| Compound | Space group | Method | Remark | Result |
|---|---|---|---|---|
| Zr4Ge3Si | Pm | r2SCAN meta-GGA | metallic, and in good metals electrons carry most of the heat | bulk over shear modulus 1.68; longitudinal sound speed 5.98 km/s; transverse sound speed 3.44 km/s; mean sound speed 3.82 km/s; Debye temperature 430 K; minimum lattice thermal conductivity 1.0 W/(m K) |
| CsGd(SeO4)2 | P-3 | r2SCAN meta-GGA | - | other spins edge below the valence band top 0.00 eV; other spins edge above the conduction band bottom 0.09 eV |
| NbNiB | No. 12 | r2SCAN meta-GGA | - | mean interband ε2 from 800 to 2500 nm 41 |
| Fe₄CoRhSi₂ | No. 115 | r2SCAN meta-GGA | - | electrons per atom (filled shells, Si 3p) 3.1; band centre from the Fermi level (filled shells, Si 3p) -4.81 eV |